Calculated properties

At the GGA-PBEsol level, ScYAl$_2$O$_6$ in #155 (6 GPa) shows a calculated minimum direct energy gap of 4.127 eV.

According to PW91, Mg$_2$ZnO$_3$ in #139 (+3% shear deformation between [001] and [110]) has a calculated minimum direct energy gap of 3.340 eV.

At the GGA-PBE level, Sc$_2$GeSiO$_7$ in #8 ((010) plane strained biaxially by +1.6%) shows a calculated minimum direct energy gap of 4.498 eV.

At the HSE level, AlNbO$_4$ in #115 shows a calculated minimum direct energy gap of 3.679 eV.